Computed values

## RbTbS2 (#166)
r²SCAN+rVV10 results
basal-plane hole effective mass: 0.62 mₑ
hole effective mass along the c axis: 4.2 mₑ

## Pd2PtAu (#123)
DFT (r2SCAN) results
ΔE_f: -0.1 eV/atom

## IrPt3 (#166)
DFT (r2SCAN) results
ρλ product along the least favorable axis: 5.21 ×10⁻¹⁶ Ω m²

## Sc2Ti2GeSi (#99)
DFT (r2SCAN) results
Ti–Si nearest-neighbor distance: 2.69 angstrom
Ti–Ge nearest-neighbor distance: 2.74 angstrom
Sc–Ge nearest-neighbor distance: 2.83 angstrom
Sc–Si nearest-neighbor distance: 2.83 angstrom

## K2Sc2Bi2S (#139)
r²SCAN+rVV10 results
Sc–S nearest-neighbor distance: 2.47 angstrom
Sc–Bi nearest-neighbor distance: 3.17 angstrom
K–S nearest-neighbor distance: 3.19 angstrom

## ZrCuSi (P4/nmm)
DFT (r2SCAN) results
absorption cross section per unit volume of a small sphere in water from 400 to 700 nm: 14 μm²/μm³
absorption cross section per unit volume of a small sphere in water from 700 to 1350 nm: 7.1 μm²/μm³

## PbPdO2 (#74)
DFT (r2SCAN) results
mean Pb Bader volume: 21.4 Å³
mean Pd Bader volume: 16.4 Å³
mean O Bader volume: 11.5 Å³

## BaLaAg2 (#123)
DFT (r2SCAN) results
unscreened Drude plasma energy: 4.08 eV
lowest of the three principal unscreened plasma energies: 3.70 eV
lowest plasmon energy: 9.53 eV
plasmonic figure of merit −ε′/ε″ at 633 nm: 0.01
solar absorptance α_s (opaque): 45 %
T_lum (film thickness 10 nm): 41 %